First-principles data

Gd<sub>2</sub>InO<sub>2</sub> (I4/mmm) by WC -> net magnetization 2.80 μB per atom
FeNi2B (Pnma) by SOGGA -> net magnetization 0.69 μB per atom
Cu2Sb-type MnAlGe (P4/nmm), +1% uniaxial deformation along [100], cell otherwise fixed by rev-vdW-DF2+SOC -> net magnetization 0.58 μB per atom [expt.: unstrained MnAlGe (Cu2Sb type, P4/nmm): saturation moment per atom = 0.567 μB]
CsUTiTe<sub>5</sub> (Pmma), +2.4% (001) biaxial strain, out-of-plane dimension fixed by DFT-HSE06 -> net magnetization 0.29 μB per atom
rutile VO<sub>2</sub> by DFT-PBEsol -> net magnetization 0.33 μB per atom
VSn<sub>2</sub>Se<sub>6</sub> (C2/m), uniaxial strain ∥ [010]: +1% by r²SCAN+D3(BJ) (remark: doubtful: the k-mesh, or the interpolation on it, may be too coarse) -> net magnetization 0.13 μB per atom
Fe2Au6Ag (C2/m) by WC -> net magnetization 0.72 μB per atom
RbFeI<sub>3</sub> (P6<sub>3</sub>/mmc), collinear uudd ordering by DFT-HSE06 -> net magnetization 0.00 μB per atom